Computed values

crystal	symmetry	system	method	remark	result
orthorhombic K2TlBr3(001)	Immm, no. 71	t_film = 13.9 Å	LDA	doubtful: it includes the strain energy of another functional's geometry	surface energy 0.27 J/m²
Ni2AuIn4	-	(10-11) film, ≈7-Å-thick layer with the outermost In substituted by Ag, indices in the ordered crystal's lattice basis	WC	-	work function 4.09 eV